DFT results

Within RPBE//rev-vdW-DF2, the reaction COOH* → CO2* + H* on Hf/N-terminated HfN(100) (remark: not checked against measurements) is found to have a reaction energy relative to isolated adsorbed species, without coadsorbate interactions of -0.58 eV.
the step Ir(C8H12)* + O* → Ir(cyclo-CCH2CH2CHCHCH2CH2CH)* + OH* on Ir(100) (cod: 1,5-cyclooctadiene) was studied in r2SCAN+rVV10//rev-vdW-DF2 (remark: this method puts whole depositions too far uphill), where its reaction energy relative to isolated adsorbed species, without coadsorbate interactions equals -0.47 eV.
Within ωB97M-V//r2SCAN+rVV10, the reaction O-H* + O-SiCl3* → (O)2SiCl2* + HCl (later ligand exchange; following O-H* + SiCl4 → O-SiCl3* + HCl; the grafted Si is bonded to one O of the surface) on hydroxylated α-cristobalite SiO2(101) with 4.9 single silanols per nm² (1.63 nm² cell) (remark: not checked against measurements) is found to have a ΔE_rxn (separated products) of 0.26 eV, a ΔE_r to the adsorbed product state, prior to desorption of -0.05 eV and a ΔE_des of the gaseous product of 0.31 eV.
the reaction Ru(CH2CHCHCH2)(PhEt)* → Ru(cyclo[C(CHCH3)CHCHCHCHCH])(CH2CHCHCH2)* + H* on Ru(0001) (PhEt: ethylbenzene) was studied in optB88-vdW//rev-vdW-DF2 (remark: this method puts whole depositions too far uphill; a bond is so stretched that an adsorbate may be little more than its pieces; an adsorbate's ring lies on the surface, and has nearly left its metal), where its reaction energy relative to isolated adsorbed species, without coadsorbate interactions equals -0.91 eV.
Within RPBE//rev-vdW-DF2, the reaction SiH3Cl* → SiH3* + Cl* on Ni-terminated δ-Ni2Si(100) (axes b < a < c) precovered with 13.4 Si per nm² (1.05 nm² cell) (remark: not checked against measurements; the surface itself rearranges) is found to have a reaction energy relative to isolated adsorbed species, without coadsorbate interactions of -1.40 eV.
Within r2SCAN+rVV10//rev-vdW-DF2, the CH3C(CH)O* + O* → CH3C(C)O* + OH* step on the (111) surface of Pt (remark: not checked against measurements) is found to have a reaction energy relative to isolated adsorbed species, without coadsorbate interactions of -0.03 eV.
Within optB88-vdW//rev-vdW-DF2, the reaction NiCl2* + Al* → AlCl* + NiCl* on Al-terminated NiAl(100) (remark: this method puts whole depositions too far uphill) is found to have a reaction energy relative to isolated adsorbed species, without coadsorbate interactions of 0.12 eV.
Within optB88-vdW//rev-vdW-DF2, the reaction ZrHCp2Cl* → ZrCp2Cl* + H* on Al-terminated D023-ZrAl3(110) (remark: this method puts whole depositions too far uphill) is found to have a reaction energy relative to isolated adsorbed species, without coadsorbate interactions of 0.21 eV.
The reaction Cl* + H* → HCl(g) (recombinative desorption) at two top atoms that face each other across a trough (Ga-Cl and Sb-H) on otherwise clean (110)-oriented GaSb surface (1.58 nm² cell) was studied in HSE06-D3(BJ)//r2SCAN+rVV10 (remark: not checked against measurements), where its ΔE_rxn (separated products) equals 0.94 eV, its ΔE_r to the adsorbed product state, prior to desorption equals 0.43 eV and its ΔE_des of the gaseous product equals 0.51 eV.
The etch step (*Si)2(*SiH)SnH + H(g) → (*Si)2SnH2 + *SiH• (H• breaking the Sn-Si dimer bond, from the Sn side; Sn in place of the reacting Si atom) on Si(100)-(2×1), with one H on each dimer atom (1.18 nm² cell) was studied in r2SCAN+rVV10 (remark: not checked against measurements), where its relative energy of the product (separated reactants = 0) equals -0.98 eV.
Within rev-vdW-DF2//r2SCAN+rVV10, the etch step (*N)2SiCl2 + HCl(g) → (*N)SiCl3 + *NH (HCl breaking the Si-N back bond; once the site has reacted with 1 HCl; the site also has a dative bond to *NH2) on β-Si3N4(0001) with 6.0 Cl and 6.0 NH per nm² (1.50 nm² cell) (remark: not checked against measurements; includes the relief of any strain from the step before; other bonds change too) is found to have a relative energy of the product (separated reactants = 0) of -1.28 eV.
Within RPBE//r2SCAN+rVV10, the etch step *SH + *SH → *S + H2S(g) (H2S forming from SH and a neighbouring SH; once the site has reacted with 2 HCl) on bare ZnS(110) (zinc-blende phase) (1.22 nm² cell) (remark: not checked against measurements; other bonds change too; the initial surface may have a lower form) is found to have a reaction energy with the products still adsorbed of 0.64 eV.